Calculated properties

Calculations on an O-vacancy defect close to the Al2O3-on-In0.5Ga0.5As(001) interface (In0.5Ga0.5As termination: As) (1.3 Å into the amorphous Al2O3 from interface 2, the lower As-terminated (001) face of In0.5Ga0.5As against Al2O3, at a site bonded to 3 Al) with HSE06 (remark: one site in one model; one charge is only metastable; includes a wider rearrangement of the stack; not converged with the cell's size; this method missed its lab check) yield a transition level above valence band of In0.5Ga0.5As (+1/0) of -0.45 eV, a transition level below conduction band of In0.5Ga0.5As (+1/0) of 0.97 eV, a transition level above valence band of amorphous Al2O3 (+1/0) of 3.18 eV and a transition level below conduction band of amorphous Al2O3 (+1/0) of 2.26 eV.